## MgSb2(010) slab (space group P21/m), 8.1 Å thick film
GGA-PBEsol results
electron affinity: 4.28 eV

## Sr3P4(010) slab (space group Fdd2), 12.9 Å thick film
optB88-vdW results
electron affinity: 2.51 eV

## CuTlSe2(110) slab (space group I-42d), 6.2 Å thick film
GGA-PBEsol results
electron affinity: 4.74 eV

## CuPt-ordered In2PAs(11-20) slab (space group R3m), 4.2 Å thick film
SCAN results
electron affinity: 3.53 eV

## t-HfO2(100) slab, 8.9 Å thick film
GGA-PBE results
electron affinity: 1.83 eV
experimental value: HfO2 (phase not stated): electron affinity 2.7 eV

## Sc2AlN3(10-10) slab (space group P-3m1), 10.8 Å thick film
GGA-PBE results
electron affinity: 2.99 eV

## YTaO4(100) slab (space group P21), 15.3 Å thick film
GGA-PBEsol results
electron affinity: 3.98 eV

## Al2AsSb(11-20) slab (space group P3m1), 8.4 Å thick film
GGA-PBE results
electron affinity: 3.80 eV